{"compound": "Ni5Si (10-10)", "space_group": "P-62m", "system": "14.7 Å film", "method": "DFT-LDA", "density of states within about 0.2 eV of the Fermi energy [states/eV per atom]": 1.538}